Simulation summary

formula  symmetry  case  method  remark  result
GaMnNi₃  C2/c  -  DFT (r2SCAN)  -  magnetic moment 0.93 μB per atom
Cu₂Pt₂Y  I4/mmm  Cuᵢ[0], 25-atom simulation cell, with respect to the elemental phases  r²SCAN+SOC  doubtful: it includes the strain energy of another functional's geometry  formation energy E_f 0.59 eV
AgAu₂Mn  I-4m2  -  PBEsol+SOC  -  magnetic moment 1.07 μB per atom
Ti3Ta2NbRu6  I4/mmm  neutral Ta-on-Ti antisite (site 1 of 2), 24-atom cell  DFT (r2SCAN)  -  electronic DOS in a window of about ±0.4 eV centered on the Fermi energy 1.109 states/eV per atom
Cl₆CrCsV  P312  -  PET-OMat-S (machine-learned potential)  -  formation energy from the elements -1.56 eV atom⁻¹
AgLuSn  P6₃mc  (11-20) surface, 9.2 Å slab  optB88-vdW  -  electronic DOS in a window of about ±0.2 eV centered on the Fermi energy 0.271 states/eV per atom
IrMn₃Si  P2₁3  (110) surface, 8.8 Å slab  GAM  doubtful: it includes the strain energy of another functional's geometry  E_surf 2.39 J/m^2
CdIn5Ga2As6Sb2  P1  close pair  DFT (r2SCAN)  -  calculated electronic gap between occupied and empty levels 0.000 eV
Pb4S2SeTe  R-3m  (10-10) surface, 6.2 Å film  hybrid DFT (HSE06)  -  EA 4.04 eV
N₅Zr₆  C2/m  -  DFT (r2SCAN)  -  electronic DOS in a window of about ±0.4 eV centered on the Fermi energy 0.359 states/eV per atom
Hf3S3Se2Te  -  neutral S-on-Se antisite in a sheet, 36-atom cell  hybrid DFT (HSE06)  doubtful  EA 4.73 eV
IrPd₃Pt₄  C2/m  -  DFT (r2SCAN)  -  lattice parameter along the a axis 5.518 Å; lattice parameter b 5.513 Å; c-axis length 8.343 Å
AgPd₂Zr  P4/mmm  (110) surface, 7.3 Å slab  DFT (r2SCAN)  -  average distance from each atom to its closest neighbor 2.760 Å; film thickness t from the outermost nuclear positions 4.916 Å; shortest nearest-neighbor distance 2.710 Å
CdF₁₂MgSn₂  I4/mmm  -  PET-MAD-S 1.6+D3(BJ) (machine-learned potential)  -  bulk elastic modulus 52 GPa
Y2HfIr3  P4/mmm  neutral Ir vacancy (12-fold site), 24-atom cell, from the pure elements  r²SCAN+SOC  doubtful: it includes the strain energy of another functional's geometry  formation energy E_f 1.43 eV
CrIr₃  Pm-3m  Pd_Cr, substituted fraction x = 1/8  HSEsol  -  electronic DOS in a window of about ±0.4 eV centered on the Fermi energy 0.580 states/eV per atom; electron spin polarization in an energy window around E_F 21.63 %; total spin moment per cell 7.98 μB; largest atomic spin magnetic moment 2.875 μB